DFT results

At the harmonic transition-state theory on RPBE//rev-vdW-DF2 level, the reaction C2H2* → 2 CH* on Ru(10-11) shows a lg(k_fwd/s⁻¹) at 200 °C of 9.0, a lg(k_fwd/s⁻¹) at 300 °C of 9.7, a lg(k_fwd/s⁻¹) at 400 °C of 10.2, a log10 of the site-normalized backward rate constant in s⁻¹ at unit coverages, 300 °C of -0.6 and a base-10 logarithm of the reactive sticking coefficient at 300 °C of 0.0.

At the harmonic transition-state theory on RPBE//rev-vdW-DF2 level, the reaction Mo(N(CH3)2)4* + O* → Mo(CH3NCH2)(N(CH3)2)3* + OH* on Mo(321) shows a common logarithm of the rate constant of the forward reaction in s⁻¹ per site, at 200 °C and unit coverages of 7.8, a common logarithm of the rate constant of the forward reaction in s⁻¹ per site, at 300 °C and unit coverages of 8.8, a common logarithm of the rate constant of the forward reaction in s⁻¹ per site, at 400 °C and unit coverages of 9.6 and a log10 of the site-normalized backward rate constant in s⁻¹ at unit coverages, 300 °C of 3.7.